[DFT-LDA] 2H-WTe2, 2D sheet, 4 layers: electron effective mass = 0.42 m_e
[DFT (PBEsol)] Cd [I4/mmm], (001) slab, 13.1 Å film: density of states within about 0.2 eV of the Fermi level = 0.444 states/eV per atom